First-principles data

Calculations on orthorhombic Y2CrSbO7 (space group Imma) with r2SCAN+U yield a highest lattice vibrational frequency of 805 cm⁻¹, a first moment of the normalized phonon density of states of 371 cm⁻¹, an equivalent Debye temperature for the first phonon frequency moment of 712 K, a largest phonon band gap of 12 cm⁻¹, a ZPVE of 69.0 meV/atom and a constant-volume specific heat capacity at 298 K of 0.446 kJ/(kg K).
With r2SCAN+U, we obtain for monoclinic AgFe(SeO4)2 (space group C2/m) a highest lattice vibrational frequency of 951 cm⁻¹, a first moment of the normalized phonon density of states of 373 cm⁻¹, an equivalent Debye temperature for the first phonon frequency moment of 715 K, a largest phonon band gap of 250 cm⁻¹, a ZPVE of 69.3 meV/atom and a constant-volume specific heat capacity at 298 K of 0.497 kJ/(kg K).
With r2SCAN+rVV10, we obtain for monoclinic C7H7NO6Zn (space group C2/c) a highest lattice vibrational frequency of 3425 cm⁻¹, a highest LO phonon frequency at Γ of 3425 cm⁻¹, a first moment of the normalized phonon density of states of 999 cm⁻¹, an equivalent Debye temperature for the first phonon frequency moment of 1917 K, a largest phonon band gap of 1499 cm⁻¹ and a ZPVE of 185.8 meV/atom.
Calculations on monoclinic Sr2Ca3Sb4 (strontium calcium antimonide) (space group P2_1/c) with r2SCAN+rVV10 yield a highest lattice vibrational frequency of 220 cm⁻¹, a highest LO phonon frequency at Γ of 220 cm⁻¹, a first moment of the normalized phonon density of states of 118 cm⁻¹, an equivalent Debye temperature for the first phonon frequency moment of 226 K, a largest phonon band gap of 12 cm⁻¹ and a ZPVE of 21.9 meV/atom.